Calculated properties

Calculations on Zn5HgS6 (P1, triclinic) with PET-MAD-S 1.6+D3(BJ) (machine-learned potential) (remark: doubtful: the cell and its end members may not have kept one structure) yield an energy of mixing from HgS and ZnS in the P3221 structure of 28.91 meV/atom.